According to DFT-r2SCAN, Hf2MnCd2 (I4/mmm) has a net magnetic moment μ of 0.00 μB/atom.

At the DFT-r2SCAN level, Ta2WPd (P4/nmm, #129) shows a modulus of rigidity of 66 GPa and an E of 181 GPa.